binary-encounter-Bethe (BEB) theory on Hartree-Fock orbitals with an ωB97M-V threshold predicts that gaseous InH2(AsH3) (name: (arsine)dihydridoindium) (remark: not checked against measurements) has a total electron-impact ionization cross section at 8 eV of 0.359 Å², a total electron-impact ionization cross section at 10 eV of 0.871 Å², a total electron-impact ionization cross section at 12 eV of 1.65 Å², a total electron-impact ionization cross section at 15 eV of 3.01 Å², a total electron-impact ionization cross section at 20 eV of 5.52 Å² and a total electron-impact ionization cross section at 30 eV of 8.35 Å².
binary-encounter-Bethe (BEB) theory on Hartree-Fock orbitals with an ωB97M-V threshold predicts that gaseous MgCl(NMe2) (name: chloro(dimethylamido)magnesium) (remark: not checked against measurements) has a total electron-impact ionization cross section at 8 eV of 0.0326 Å², a total electron-impact ionization cross section at 10 eV of 0.460 Å², a total electron-impact ionization cross section at 12 eV of 0.870 Å², a total electron-impact ionization cross section at 15 eV of 2.49 Å², a total electron-impact ionization cross section at 20 eV of 5.67 Å² and a total electron-impact ionization cross section at 30 eV of 9.96 Å².
binary-encounter-Bethe (BEB) theory on Hartree-Fock orbitals with an ωB97M-V threshold gives gaseous Al(SH)2 (name: bis(sulfanyl)aluminium) (remark: not checked against measurements) a total electron-impact ionization cross section at 8 eV of 0.0183 Å², a total electron-impact ionization cross section at 10 eV of 0.408 Å², a total electron-impact ionization cross section at 12 eV of 1.26 Å², a total electron-impact ionization cross section at 15 eV of 3.12 Å², a total electron-impact ionization cross section at 20 eV of 6.08 Å² and a total electron-impact ionization cross section at 30 eV of 9.38 Å².
binary-encounter-Bethe (BEB) theory on Hartree-Fock orbitals with an ωB97M-V threshold gives gaseous Ru(CO)4(PH3) (name: tetracarbonyl(phosphine)ruthenium) (remark: not checked against measurements; Hartree-Fock's electronic state may differ from DFT's) a total electron-impact ionization cross section at 8 eV of 0.0270 Å², a total electron-impact ionization cross section at 10 eV of 0.546 Å², a total electron-impact ionization cross section at 12 eV of 1.23 Å², a total electron-impact ionization cross section at 15 eV of 2.48 Å², a total electron-impact ionization cross section at 20 eV of 5.58 Å² and a total electron-impact ionization cross section at 30 eV of 11.7 Å².
binary-encounter-Bethe (BEB) theory on Hartree-Fock orbitals with an ωB97M-V threshold gives gaseous P(NH2)2 (name: diamidophosphorus) (remark: not checked against measurements) a total electron-impact ionization cross section at 8 eV of 0.262 Å², a total electron-impact ionization cross section at 10 eV of 0.651 Å², a total electron-impact ionization cross section at 12 eV of 1.16 Å², a total electron-impact ionization cross section at 15 eV of 2.17 Å², a total electron-impact ionization cross section at 20 eV of 3.88 Å² and a total electron-impact ionization cross section at 30 eV of 6.45 Å².
binary-encounter-Bethe (BEB) theory on Hartree-Fock orbitals with an ωB97M-V threshold predicts that gaseous Ta(NtBu) (name: (tert-butylimido)tantalum) (remark: not checked against measurements; its ionization threshold is unsure; Hartree-Fock's electronic state may differ from DFT's) has a total electron-impact ionization cross section at 8 eV of 0.345 Å², a total electron-impact ionization cross section at 10 eV of 1.27 Å², a total electron-impact ionization cross section at 12 eV of 2.49 Å², a total electron-impact ionization cross section at 15 eV of 4.52 Å², a total electron-impact ionization cross section at 20 eV of 8.50 Å² and a total electron-impact ionization cross section at 30 eV of 13.8 Å².
binary-encounter-Bethe (BEB) theory on Hartree-Fock orbitals with an ωB97M-V threshold predicts that gaseous Mo(PF3) (name: (trifluorophosphine)molybdenum) (remark: not checked against measurements; Hartree-Fock's electronic state may differ from DFT's; a ground state's spin is unsure) has a total electron-impact ionization cross section at 8 eV of 0.216 Å², a total electron-impact ionization cross section at 10 eV of 0.776 Å², a total electron-impact ionization cross section at 12 eV of 1.61 Å², a total electron-impact ionization cross section at 15 eV of 2.80 Å², a total electron-impact ionization cross section at 20 eV of 4.57 Å² and a total electron-impact ionization cross section at 30 eV of 7.59 Å².
binary-encounter-Bethe (BEB) theory on Hartree-Fock orbitals with an ωB97M-V threshold predicts that gaseous BMe(OEt) (name: ethoxo(methyl)boron) (remark: not checked against measurements) has a total electron-impact ionization cross section at 8 eV of 0.134 Å², a total electron-impact ionization cross section at 10 eV of 0.444 Å², a total electron-impact ionization cross section at 12 eV of 0.706 Å², a total electron-impact ionization cross section at 15 eV of 1.36 Å², a total electron-impact ionization cross section at 20 eV of 3.73 Å² and a total electron-impact ionization cross section at 30 eV of 7.47 Å².
binary-encounter-Bethe (BEB) theory on Hartree-Fock orbitals with an ωB97M-V threshold gives gaseous IrCp(thf) (name: (cyclopentadienyl)(tetrahydrofuran)iridium) (remark: not checked against measurements; Hartree-Fock's electronic state may differ from DFT's; a ground state's spin is unsure) a total electron-impact ionization cross section at 8 eV of 1.26 Å², a total electron-impact ionization cross section at 10 eV of 2.76 Å², a total electron-impact ionization cross section at 12 eV of 4.57 Å², a total electron-impact ionization cross section at 15 eV of 7.50 Å², a total electron-impact ionization cross section at 20 eV of 13.3 Å² and a total electron-impact ionization cross section at 30 eV of 22.0 Å².
binary-encounter-Bethe (BEB) theory on Hartree-Fock orbitals with an ωB97M-V threshold predicts that gaseous V(NMe2) (name: (dimethylamido)vanadium) (remark: not checked against measurements; Hartree-Fock's electronic state may differ from DFT's) has a total electron-impact ionization cross section at 8 eV of 0.655 Å², a total electron-impact ionization cross section at 10 eV of 1.45 Å², a total electron-impact ionization cross section at 12 eV of 2.25 Å², a total electron-impact ionization cross section at 15 eV of 3.58 Å², a total electron-impact ionization cross section at 20 eV of 6.02 Å² and a total electron-impact ionization cross section at 30 eV of 9.31 Å².
binary-encounter-Bethe (BEB) theory on Hartree-Fock orbitals with an ωB97M-V threshold predicts that gaseous CuCp(PH3) (name: (cyclopentadienyl)(phosphine)copper) (remark: not checked against measurements; Hartree-Fock's electronic state may differ from DFT's) has a total electron-impact ionization cross section at 8 eV of 0.264 Å², a total electron-impact ionization cross section at 10 eV of 1.19 Å², a total electron-impact ionization cross section at 12 eV of 2.03 Å², a total electron-impact ionization cross section at 15 eV of 3.42 Å², a total electron-impact ionization cross section at 20 eV of 6.44 Å² and a total electron-impact ionization cross section at 30 eV of 11.2 Å².
binary-encounter-Bethe (BEB) theory on Hartree-Fock orbitals with an ωB97M-V threshold gives gaseous Ta(NtBu)H (name: (tert-butylimido)hydridotantalum) (remark: not checked against measurements; Hartree-Fock's electronic state may differ from DFT's; a ground state's spin is unsure; spin-contaminated; lacks the spin-orbit correction) a total electron-impact ionization cross section at 8 eV of 0.553 Å², a total electron-impact ionization cross section at 10 eV of 1.34 Å², a total electron-impact ionization cross section at 12 eV of 2.34 Å², a total electron-impact ionization cross section at 15 eV of 4.47 Å², a total electron-impact ionization cross section at 20 eV of 8.68 Å² and a total electron-impact ionization cross section at 30 eV of 14.3 Å².
binary-encounter-Bethe (BEB) theory on Hartree-Fock orbitals with an ωB97M-V threshold gives gaseous AlMe2(AsH3) (name: (arsine)dimethylaluminium) (remark: not checked against measurements) a total electron-impact ionization cross section at 8 eV of 0.818 Å², a total electron-impact ionization cross section at 10 eV of 1.47 Å², a total electron-impact ionization cross section at 12 eV of 2.32 Å², a total electron-impact ionization cross section at 15 eV of 3.93 Å², a total electron-impact ionization cross section at 20 eV of 7.65 Å² and a total electron-impact ionization cross section at 30 eV of 12.1 Å².
binary-encounter-Bethe (BEB) theory on Hartree-Fock orbitals with an ωB97M-V threshold predicts that gaseous Mo(C6H6)(CO)3 (name: (benzene)tricarbonylmolybdenum) (remark: not checked against measurements; Hartree-Fock's electronic state may differ from DFT's) has a total electron-impact ionization cross section at 8 eV of 0.296 Å², a total electron-impact ionization cross section at 10 eV of 1.54 Å², a total electron-impact ionization cross section at 12 eV of 2.77 Å², a total electron-impact ionization cross section at 15 eV of 4.77 Å², a total electron-impact ionization cross section at 20 eV of 9.11 Å² and a total electron-impact ionization cross section at 30 eV of 16.7 Å².
binary-encounter-Bethe (BEB) theory on Hartree-Fock orbitals with an ωB97M-V threshold predicts that gaseous Mo(allyl)3 (name: tris(allyl)molybdenum) (remark: not checked against measurements; Hartree-Fock's electronic state may differ from DFT's) has a total electron-impact ionization cross section at 8 eV of 0.149 Å², a total electron-impact ionization cross section at 10 eV of 1.08 Å², a total electron-impact ionization cross section at 12 eV of 2.74 Å², a total electron-impact ionization cross section at 15 eV of 5.58 Å², a total electron-impact ionization cross section at 20 eV of 11.4 Å² and a total electron-impact ionization cross section at 30 eV of 19.9 Å².
binary-encounter-Bethe (BEB) theory on Hartree-Fock orbitals with an ωB97M-V threshold gives gaseous Co(NH2) (name: amidocobalt) (remark: not checked against measurements; Hartree-Fock's electronic state may differ from DFT's; spin-contaminated) a total electron-impact ionization cross section at 8 eV of 0.107 Å², a total electron-impact ionization cross section at 10 eV of 0.537 Å², a total electron-impact ionization cross section at 12 eV of 1.09 Å², a total electron-impact ionization cross section at 15 eV of 1.88 Å², a total electron-impact ionization cross section at 20 eV of 3.06 Å² and a total electron-impact ionization cross section at 30 eV of 4.59 Å².
binary-encounter-Bethe (BEB) theory on Hartree-Fock orbitals with an ωB97M-V threshold gives gaseous BiPh2 (name: diphenylbismuth) (remark: not checked against measurements) a total electron-impact ionization cross section at 8 eV of 0.303 Å², a total electron-impact ionization cross section at 10 eV of 1.05 Å², a total electron-impact ionization cross section at 12 eV of 3.15 Å², a total electron-impact ionization cross section at 15 eV of 6.48 Å², a total electron-impact ionization cross section at 20 eV of 12.5 Å² and a total electron-impact ionization cross section at 30 eV of 21.3 Å².
binary-encounter-Bethe (BEB) theory on Hartree-Fock orbitals with an ωB97M-V threshold gives gaseous Ta(NtBu)(NEtMe) (name: (tert-butylimido)(ethylmethylamido)tantalum) (remark: not checked against measurements; Hartree-Fock's electronic state may differ from DFT's) a total electron-impact ionization cross section at 8 eV of 0.565 Å², a total electron-impact ionization cross section at 10 eV of 1.38 Å², a total electron-impact ionization cross section at 12 eV of 2.68 Å², a total electron-impact ionization cross section at 15 eV of 5.18 Å², a total electron-impact ionization cross section at 20 eV of 11.0 Å² and a total electron-impact ionization cross section at 30 eV of 19.6 Å².
binary-encounter-Bethe (BEB) theory on Hartree-Fock orbitals with an ωB97M-V threshold gives gaseous Ru(CO)3(N2) (name: tricarbonyl(dinitrogen)ruthenium) (remark: not checked against measurements; Hartree-Fock's electronic state may differ from DFT's) a total electron-impact ionization cross section at 8 eV of 0.0202 Å², a total electron-impact ionization cross section at 10 eV of 0.455 Å², a total electron-impact ionization cross section at 12 eV of 1.23 Å², a total electron-impact ionization cross section at 15 eV of 2.38 Å², a total electron-impact ionization cross section at 20 eV of 4.55 Å² and a total electron-impact ionization cross section at 30 eV of 9.30 Å².
binary-encounter-Bethe (BEB) theory on Hartree-Fock orbitals with an ωB97M-V threshold gives gaseous Zr(MeCp)(OMe) (name: methoxo(methylcyclopentadienyl)zirconium) (remark: not checked against measurements; Hartree-Fock's electronic state may differ from DFT's) a total electron-impact ionization cross section at 8 eV of 0.957 Å², a total electron-impact ionization cross section at 10 eV of 2.12 Å², a total electron-impact ionization cross section at 12 eV of 3.54 Å², a total electron-impact ionization cross section at 15 eV of 5.79 Å², a total electron-impact ionization cross section at 20 eV of 10.3 Å² and a total electron-impact ionization cross section at 30 eV of 16.9 Å².
binary-encounter-Bethe (BEB) theory on Hartree-Fock orbitals with an ωB97M-V threshold gives gaseous GaMe(nBu) (name: butyl(methyl)gallium) (remark: not checked against measurements) a total electron-impact ionization cross section at 8 eV of 0.284 Å², a total electron-impact ionization cross section at 10 eV of 0.716 Å², a total electron-impact ionization cross section at 12 eV of 1.29 Å², a total electron-impact ionization cross section at 15 eV of 2.75 Å², a total electron-impact ionization cross section at 20 eV of 6.50 Å² and a total electron-impact ionization cross section at 30 eV of 11.8 Å².
binary-encounter-Bethe (BEB) theory on Hartree-Fock orbitals with an ωB97M-V threshold predicts that gaseous Au(C2H4) (name: (ethylene)gold) (remark: not checked against measurements; Hartree-Fock's electronic state may differ from DFT's) has a total electron-impact ionization cross section at 8 eV of 0.278 Å², a total electron-impact ionization cross section at 10 eV of 0.747 Å², a total electron-impact ionization cross section at 12 eV of 1.26 Å², a total electron-impact ionization cross section at 15 eV of 2.65 Å², a total electron-impact ionization cross section at 20 eV of 5.00 Å² and a total electron-impact ionization cross section at 30 eV of 8.30 Å².
binary-encounter-Bethe (BEB) theory on Hartree-Fock orbitals with an ωB97M-V threshold gives gaseous Si(NH2)(OMe)2 (name: amidodimethoxosilicon) (remark: not checked against measurements) a total electron-impact ionization cross section at 8 eV of 0.0769 Å², a total electron-impact ionization cross section at 10 eV of 0.365 Å², a total electron-impact ionization cross section at 12 eV of 0.654 Å², a total electron-impact ionization cross section at 15 eV of 1.70 Å², a total electron-impact ionization cross section at 20 eV of 4.18 Å² and a total electron-impact ionization cross section at 30 eV of 8.52 Å².
binary-encounter-Bethe (BEB) theory on Hartree-Fock orbitals with an ωB97M-V threshold predicts that gaseous GeH2(SMe2) (name: (dimethyl sulfide)dihydridogermanium) (remark: not checked against measurements) has a total electron-impact ionization cross section at 8 eV of 0.0491 Å², a total electron-impact ionization cross section at 10 eV of 0.848 Å², a total electron-impact ionization cross section at 12 eV of 1.89 Å², a total electron-impact ionization cross section at 15 eV of 3.72 Å², a total electron-impact ionization cross section at 20 eV of 6.81 Å² and a total electron-impact ionization cross section at 30 eV of 11.1 Å².